{"formula": "C₄Nb₃Zr(112̄0) surface", "sg": "R3̄m", "case": "4.8 Å slab", "xc": "GGA-PBE", "electron work function [eV]": 3.78}
{"formula": "Fe₂Si₂Y(100) surface", "sg": "I4/mmm", "case": "5.9 Å slab", "xc": "GGA-PBE", "remark": "doubtful: it includes the strain energy of another functional's geometry", "surface energy γ [J m-2]": 2.35}